First-principles data

Mo3Ru4Zn (R-3m) / r2SCAN+SOC / density of states N(E) averaged over approximately EF ± 0.2 eV 1.025 states/eV per atom
matlockite-type CaFCl, +2.4% equibiaxial strain in (001), other strain components zero / DFT (PBEsol) (remark: without LO-TO splitting) / top zone-centre optical mode 321 cm-1